Calculated properties

Compound  System  Theory  Remark  Result
low-density amorphous SiO<sub>2</sub>  reaction Si-O + HF → Si-F + H-O of one molecule with one Si-O bond, for cleavage of one 1.62 Å bond selected for a low transition-state energy, where the attacked Si has 4 O neighbors and the departing O has 2 Si neighbors, with an Si–O–Si angle of 129°  r²SCAN+rVV10  this method missed its lab check on reaction energies; the glass is a bond-switching model; the attacked bond doesn't fully break  overall reaction energy from the free gas molecule and guest-free glass to the product (negative if downhill) -0.09 eV
native oxide of molybdenum, modeled as amorphous MoO<sub>3</sub> with 4.1 OH per nm²  reaction O-H* + MoOCl4 → O-MoOCl3* + HCl, 1.46 nm² periodic slab model  optB88-vdW//r²SCAN+rVV10  not checked against measurements; one patch of a glass that a learned potential made  energy of the separated products relative to the separated reactants -0.26 eV
the reaction TaF5* + SiH3* → TaF4* + SiH3F* on Si-terminated TaSi2(10-12)  -  optB88-vdW//rev-vdW-DF2  this method puts whole depositions too far uphill  reaction energy for separately adsorbed reactants and products -0.20 eV
reaction W((CH3)3CN)2(N(CH3)2)* → W((CH3)3CN)(N(CH3)2)* + (CH3)3CN* on W(110)  -  RPBE//rev-vdW-DF2  this method puts whole depositions too far uphill  reaction energy for separately adsorbed reactants and products -1.25 eV
a-La<sub>2</sub>Si<sub>2</sub>O<sub>7</sub>  reaction La-O + H2O → La-OH + H-O of one molecule with one La-O bond, one bond selected for low product energy, r = 2.36 Å, CN(attacked La) = 7 O, CN(leaving O) = 3 La, angles to the bond at the leaving atom 109° and 110°  rev-vdW-DF2 on r²SCAN+rVV10 geometries  the same calculation in r2SCAN+rVV10 missed its lab check on reaction energies; a learned potential made the glass; other bonds change too; the search is unsure in glasses with a metal; the molecule falls apart with no barrier; the attacked bond doesn't fully break  overall reaction energy from the free gas molecule and guest-free glass to the product (negative if downhill) -1.73 eV
the reaction CH4* → CH3* + H* on Cu(111)  -  RPBE//rev-vdW-DF2  not checked against measurements  reaction energy for separately adsorbed reactants and products 1.15 eV
reaction Mo(CH2CHCH2)Cp(CO)2* + O* → Mo(cyclo[CCHCHCHCH])(CH2CHCH2)(CO)2* + OH* on Mo(110)  -  r²SCAN+rVV10//rev-vdW-DF2  this method puts whole depositions too far uphill  reaction energy for separately adsorbed reactants and products 0.43 eV
AlH(CH<sub>3</sub>)<sub>2</sub>Br* + ScBr<sub>2</sub>* → AlH(CH<sub>3</sub>)Br* + Sc(CH<sub>3</sub>)Br<sub>2</sub>* step on the (111) surface of Al<sub>3</sub>Sc with mixed Al/Sc termination  -  rev-vdW-DF2  this method puts whole depositions too far uphill  reaction energy for separately adsorbed reactants and products -0.14 eV
reaction (MeCp)* + O* → cyclo[C(CH2)CHCHCHCH]* + OH* on Ru(0001)  -  r²SCAN+rVV10//rev-vdW-DF2  not checked against measurements  reaction energy for separately adsorbed reactants and products 0.14 eV
bare TiN(100)  reaction Ru(tmm)(CO)3 → Ru(tmm)(CO)2* + CO* (Ru(tmm)(CO)3 = tricarbonyl(trimethylenemethane)ruthenium) at a full inhibitor layer of acetic acid (bound by AcOH → C2H3O2* + ½ H2; 5.6 per nm²), less one molecule per cell,, 1.78 nm² cell  rev-vdW-DF2//r²SCAN+rVV10  not checked against measurements  reaction energy to the adsorbed products, relative to the separated reactants 0.15 eV
the reaction TiCl4* + SiH3* → TiCl3* + SiH3Cl* on Si-terminated TiSi(210) (axes b < c < a)  -  r²SCAN+rVV10//rev-vdW-DF2  this method puts whole depositions too far uphill  reaction energy for separately adsorbed reactants and products 0.08 eV
CH<sub>3</sub>N(CH)CH<sub>2</sub>CN(CH)CH<sub>3</sub>* → CH<sub>3</sub>N(CH)CCH<sub>2</sub>* + CH<sub>3</sub>NCH* on Al/Co-terminated CoAl(110)  -  rev-vdW-DF2  not checked against measurements  reaction energy for separately adsorbed reactants and products -1.02 eV
the reaction CH3CH2CH2* → CH3CH2CH* + H* on Ir(111)  -  optB88-vdW//rev-vdW-DF2  not checked against measurements  reaction energy for separately adsorbed reactants and products -0.14 eV
surface reaction CH<sub>2</sub>CHCHCH<sub>2</sub>O_ads → CH<sub>2</sub>CHCHCH<sub>2</sub>_ads + O_ads on single-crystal Rh(111)  -  rev-vdW-DF2  not checked against measurements  reaction energy for separately adsorbed reactants and products -0.59 eV
cleavage of chain-like *C6 into *CCCCC and *C on the Si-terminated (111) facet of NiSi<sub>2</sub>  chain-C6: a chain of bare carbon atoms  RPBE//rev-vdW-DF2  not checked against measurements; the surface itself rearranges  reaction energy for separately adsorbed reactants and products 1.49 eV
elementary step SiCl<sub>3</sub>OCH<sub>3</sub>* + * → SiCl<sub>2</sub>OCH<sub>3</sub>* + Cl* on NbSi<sub>2</sub>(10-12) with Si termination  -  rev-vdW-DF2  not checked against measurements  reaction energy for separately adsorbed reactants and products -1.42 eV
amorphous TiO<sub>2</sub> surface with an OH density of 4.1 nm⁻²  reaction C4H9S* + H* → BuSH at a full inhibitor layer of butanethiol (bound by BuSH + OH* → C4H9S* + H2O; 2.7 per nm²), 1.46 nm² periodic slab model  HSE06-D3(BJ)//r²SCAN+rVV10  r2SCAN+rVV10 missed its lab check on layers' densities and losses; one patch of a glass that a learned potential made; the reference surface relaxed to a lower form  reaction energy excluding product desorption -0.22 eV; reaction energy to the separated products 0.90 eV; energy of desorption of the volatile product 1.12 eV
SiClN(CH<sub>3</sub>)<sub>2</sub>(ads) → SiN(CH<sub>3</sub>)<sub>2</sub>(ads) + Cl(ads) on hexagonal MoSi<sub>2</sub>(10-11) (Si termination)  -  r²SCAN+rVV10//rev-vdW-DF2  not checked against measurements  reaction energy for separately adsorbed reactants and products -0.34 eV
dissociation of adsorbed RuO into adsorbed Ru and O on Al-terminated RuAl(100)  -  optB88-vdW//rev-vdW-DF2  this method puts whole depositions too far uphill  reaction energy for separately adsorbed reactants and products -0.51 eV
amorphous HfO<sub>2</sub> surface with an OH density of 6.7 nm⁻²  reaction O-H* + Hf(NEtMe)4 → O-Hf(NEtMe)3* + HNEtMe (Hf(NEtMe)4 = tetrakis(ethylmethylamido)hafnium) at a full inhibitor layer of aniline (bound by aniline + OH* → C6H6N* + H2O; 4.2 per nm²), less one molecule per cell,, 1.19 nm² periodic slab model  ωB97M-V//r²SCAN+rVV10  not checked against measurements; a surface atom is drawn up, over an unknown barrier; one patch of a glass that a learned potential made  reaction energy to the adsorbed products, relative to the separated reactants -0.77 eV; energy of the separated products relative to the separated reactants 0.46 eV
amorphous Al2O3 with 7.2 OH per nm²  reaction OH* + Hhfac → hfac* + H2O (Hhfac = hexafluoroacetylacetone (enol)), 1.11 nm² cell  ωB97M-V//r²SCAN+rVV10  not checked against measurements; one patch of a glass that a learned potential made; the slab has a lower form  reaction energy to the adsorbed products, relative to the separated reactants -1.48 eV; energy of the separated products relative to the separated reactants -0.15 eV; energy of desorption of the volatile product 1.33 eV
surface reaction CH<sub>3</sub>NHC_ads → CH<sub>3</sub>NC_ads + H_ads on single-crystal Ni(111)  -  r²SCAN+rVV10//rev-vdW-DF2  not checked against measurements  reaction energy for separately adsorbed reactants and products 0.04 eV
bare WC(0001), ending in W  reaction SiMe3(NMe2) → C5H14NSi* + H* (by C-H scission; SiMe3(NMe2) = (dimethylamino)trimethylsilane), 0.88 nm² periodic slab model  rev-vdW-DF2//r²SCAN+rVV10  not checked against measurements  reaction energy to the adsorbed products relative to the separated reactants (annealed surface) -2.74 eV
hydroxylated (-111) surface of monoclinic ZrO<sub>2</sub>, bearing 4.5 bridging OH groups per square nanometre  reaction OH* + MeSO3H → O3SMe* + H2O (surface group's replacement), 1.33 nm² simulation cell  r²SCAN+rVV10  not checked against measurements; the product isn't quite the equation's  overall reaction energy, from separated reactants to separated products -1.76 eV; reaction energy to the adsorbed product state, referenced to the separated reactants, before desorption -1.98 eV; energy required to desorb the gaseous product 0.22 eV